Simulation summary

Q: What does r²SCAN+U give for FeScRuO5 in P-1?
A: The computed band gap is 0.41 eV.

Q: What does r²SCAN+rVV10 give for Pb2F3 in Im-3m?
A: The volume is 18.8 Å³ per atom.

Q: What does a learned potential, on a structure that the potential relaxed and DFT didn't give for AlAu<sub>6</sub>Si in C2/m, monoclinic?
A: The volume by a learned potential, on a structure that it relaxed and DFT didn't is 16.92 Å³ per atom, the formation energy by a learned potential, on a structure that it relaxed and DFT didn't is -0.059 eV per atom and the energy above rivals by a learned potential, on a structure that it relaxed and DFT didn't is 68 meV per atom.

Q: What does r²SCAN give for the (10-10) CPt<sub>3</sub>Zr<sub>5</sub> surface in P6<sub>3</sub>/mcm, hexagonal?
A: The surface energy is 2.01 J/m².